First-principles data

At the r2SCAN+D4 level, YTeBr (#59) shows a magnetic moment of 0.0 μB/atom. According to DFT-r2SCAN, Dy3Cu4Ge4 (Immm) (remark: 4f moments left out) has a magnetic moment of 0.0 μB/atom. At the DFT-r2SCAN level, Zr6Cu16Al7 (#225) shows a magnetic moment of 0.0 μB/atom. According to DFT-PBE, PaOS (P4/nmm) has a magnetic moment of 0.2 μB/atom.